Calculated properties

Sc2GeSe4 in I41/amd, Pb substituting for Ge, 1 in 4; r2SCAN meta-GGA; computed widest gap in the density of states around EF 0.850 eV; computed energy of the lowest unoccupied state relative to the highest occupied state 0.850 eV